A neutral Sc-on-Mg antisite (site 2 of 2) in Mg3ScPt12 (P4/mmm) (32-atom cell, from the pure elements) was studied in r2SCAN+SOC (remark: doubtful: it includes the strain energy of another functional's geometry), where its defect formation enthalpy ΔHf equals -1.98 eV.
A Mo(Mg) center in bridgmanite (magnesium metasilicate) (site fraction 1/8) was studied in r2SCAN meta-GGA (remark: doubtful: the cell isn't fully relaxed), where its computed maximum gap around the Fermi energy equals 2.502 eV and its computed energy gap between occupied and unoccupied states equals 2.502 eV. Experiment gives undoped MgSiO3 (enstatite, Pbca) a band gap of 8.8 eV (300 K, normal-incidence specular reflectance).
Within HSE12s, the (010) surface of Sc3CoCu2 (Cmmm) (6.7 Å film) (remark: doubtful: it includes the strain energy of another functional's geometry) is found to have an E_surf of 1.26 J/m².
A Tl(Co)⁰ center in hexagonal thallium cobalt trichloride (P6₃/mmc) (30-atom supercell) was studied in HSE06 hybrid DFT, where its computed energy gap between occupied and unoccupied states equals 0.025 eV, its net spin magnetization integrated over the cell equals 14 μ_B and its maximum spin magnetic moment on a single atom equals 2.647 μ_B.
A Ga(Sn) center in hexagonal Hf₄SnC₂Bi (P6̄m2) (site fraction 1/4) was studied in HSE06 hybrid DFT (remark: doubtful), where its ΔE_sub equals -0.08 eV.
Sn substituting for Sb (site 3 of 3) in Ga7As2Sb5 (I-4m2) (1 in 10) was studied in r2SCAN meta-GGA, where its ΔE_sub equals 0.85 eV.
A Zn(In) center (next to 2 In and 10 Ir) in orthorhombic Ir₅In₃ (Cmmm) (with 8.33% zinc) was studied in HSE06 hybrid DFT, where its density of states N(E) averaged over approximately EF ± 0.4 eV equals 0.500 states/eV per atom.
Within DFT (PBEsol), a Sn(Si) center in A15 trimolybdenum silicide (Pm3̄n) (site fraction 1/8) is found to have a density of states N(E) averaged over approximately EF ± 0.4 eV of 0.493 states/eV per atom.
rhombohedral LiLuTe₂(112̄0) (R3̄m) (10.5-Å-thick slab) was studied in r2SCAN+SOC (remark: doubtful: it includes the strain energy of another functional's geometry), where its E_surf equals 0.66 J/m².
Within MACE-MPA-0 (machine-learned potential), rhombohedral ScCu₄P₂(112̄0) (R3̄m) (5.9-Å-thick slab) is found to have an E_surf of 0.97 J/m².
Within DFT (PBEsol), a neutral Rb vacancy (10-fold site) in Rb5AuO2Po (P4/mmm) (36-atom cell) is found to have a net spin magnetization integrated over the cell of 1 μ_B and a maximum spin magnetic moment on a single atom of 0.105 μ_B.
rhombohedral AlNbC₂(112̄0) (R3̄m) (4.7-Å-thick slab) was studied in PET-OMat-S (machine-learned potential), where its E_surf equals 2.63 J/m².
The (110) surface of V3Cr2Ru (P4/mmm) (6.2 Å film) was studied in DFT (PBEsol), where its computed electronic band gap equals 0.00 eV.
trigonal Cs₂LiCrBr₆(101̄0) (P3̄m1) (6.4-Å-thick slab) was studied in PBEsol+SOC, where its CBM depth below vacuum equals 3.63 eV.
Within r2SCAN+D3(BJ), a two-dimensional (2D) nanosheet of monoclinic Cu₂TiTe₃ (P2₁/m) (2-layer stack) is found to have a cleavage energy Ecl of 0.42 J/m².
Within HISS, monoclinic SrLaFeSnO₆ (Pc) (remark: not the ground state) is found to have a computed maximum gap around the Fermi energy of 4.172 eV, a computed energy gap between occupied and unoccupied states of 4.172 eV and a maximum spin magnetic moment on a single atom of 4.247 μ_B.
Within r2SCAN+SOC, TiSe (Pnma) is found to have a density of states N(E) averaged over approximately EF ± 0.2 eV of 0.527 states/eV per atom.
Within PET-MAD-S 1.6 (machine-learned potential), rhombohedral VB₃ (R3̄m) (remark: without LO-TO splitting) is found to have a maximum zone-center phonon frequency (no LO-TO splitting) of 975 cm^-1.
Within r2SCAN+D3(BJ)-ATM, Zr substituting for Bi (site 2 of 2) in Bi3Se4 (R-3m) (1 in 12) is found to have a ΔE_sub of -1.86 eV.
rhombohedral LaNiCuGa (R3m) was studied in r2SCAN meta-GGA, where its density of states N(E) averaged over approximately EF ± 0.2 eV equals 0.677 states/eV per atom and its average Fermi velocity equals 3.962 10⁵ m/s.
A (001) film of Fe3Pt2 (about 9 Å thick ({100} on the underlying cubic axes), with Mn for the outermost Fe) was studied in DFT (PBEsol), where its nearest-neighbor distance averaged over all atoms equals 2.661 Å, its thickness between the outermost atoms equals 7.591 Å and its distance from a substituted site to the nearest host atom in the film equals 2.675 Å.
Within r2SCAN meta-GGA, monoclinic Ag₅Te₂Se (C2/c) is found to have a density of states N(E) averaged over approximately EF ± 0.4 eV of 0.367 states/eV per atom.
trigonal Ba₃YSb₂O₉ (P3̄m1) was studied in r2SCAN meta-GGA, where its density of states N(E) averaged over approximately EF ± 0.4 eV equals 0.081 states/eV per atom.
Ni2AgCu3 (P4/mmm) was studied in r2SCAN meta-GGA (remark: doubtful), where its c equals 10.02 Å.